Calculations on LaCu2AlO4 (No. 12) with SevenNet-l3i5+D3(BJ) (machine-learned potential) yield a formation energy of -2.0 eV per atom. Calculations on Zn3SeTe2 (No. 21) with PBEsol yield a formation energy of -0.5 eV per atom. Calculations on Sc2Bi2S3 (No. 166) with PBE+D3(BJ) yield a formation energy of -0.7 eV per atom. Calculations on VWN (No. 8) with r²SCAN yield a formation energy of -0.6 eV per atom. With SevenNet-0 (machine-learned potential), we obtain for Sn2Co (No. 140) a formation energy of -0.1 eV per atom. Calculations on InGa4As2Sb3 (No. 119) with PBE+D3(BJ) (remark: doubtful: it includes the strain energy of another functional's geometry) yield a formation energy of -0.1 eV per atom. Calculations on CuCdScO3 (No. 156) with MACE-MPA-0 (machine-learned potential) yield a formation energy of -1.8 eV per atom. With PBE, we obtain for Mg6Cu16Si7-type Hf6Ni16Ge7 a formation energy of -0.6 eV per atom. With r²SCAN+rVV10, we obtain for WReSe2Te2 (P3m1) (remark: doubtful: it includes the strain energy of another functional's geometry) a formation energy of -0.1 eV per atom. With PBEsol, we obtain for AlIn2GaS6 (R3) a formation energy of -0.7 eV per atom. Calculations on AuCoPtSn (No. 216) with PBE yield a formation energy of 0.1 eV per atom. Calculations on Ti3Ta3C4Si2 (No. 156) with r²SCAN yield a formation energy of -0.8 eV per atom. With PET-OMat-S (machine-learned potential), we obtain for CdMnSb2 (No. 129) a formation energy of 0.2 eV per atom. With MACE-MPA-0 (machine-learned potential), we obtain for Li4NCl (No. 187) (remark: doubtful: it includes the strain energy of another functional's geometry) a formation energy of -0.7 eV per atom. With PBE, we obtain for Cd3Zn3S5Se (Cm) (remark: doubtful: it includes the strain energy of another functional's geometry) a formation energy of -0.7 eV per atom. With r²SCAN, we obtain for RuCu3 (No. 225) a formation energy of 0.3 eV per atom. With MACE-MPA-0 (machine-learned potential), we obtain for Ba4HfZr3O12 (No. 229) a formation energy of -3.4 eV per atom. Calculations on NaHSO4 (No. 14) with r²SCAN yield a formation energy of -1.7 eV per atom. In the lab, NaHSO4 (P-1) shows a formation enthalpy of -1126.3 kJ/mol, or -1.6676 eV/atom (298 K). Calculations on PbZnTe2 (No. 166) with PBE (remark: doubtful: it includes the strain energy of another functional's geometry) yield a formation energy of -0.3 eV per atom. Calculations on GaH2F (No. 123) with PBEsol yield a formation energy of -0.7 eV per atom. Calculations on MoSnTe4 (No. 156) with r²SCAN (remark: doubtful: it includes the strain energy of another functional's geometry) yield a formation energy of 0.0 eV per atom. With LAK, we obtain for CdSn2Zn3O6 (No. 25) (remark: doubtful: it includes the strain energy of another functional's geometry) a formation energy of -1.3 eV per atom. With r²SCAN, we obtain for La2HfN2O2 (No. 187) a formation energy of -2.5 eV per atom. With SevenNet-0 (machine-learned potential), we obtain for Li2TaNbO6 (No. 123) a formation energy of -2.5 eV per atom.